Computed values

Al2 Ru1 [I4/mmm, tetragonal] / r2SCAN+SOC / density of states within about 0.4 eV of the Fermi energy 0.172 states/eV per atom
Al1 Se4 W1 [Cmmm, orthorhombic] / WC / density of states within about 0.4 eV of the Fermi energy 0.635 states/eV per atom
Pt1 Si2 [Pnnm, orthorhombic] / TPSS / density of states within about 0.4 eV of the Fermi energy 0.321 states/eV per atom
BaO4 [C2/c] / OFR2 / density of states within about 0.4 eV of the Fermi energy 1.054 states/eV per atom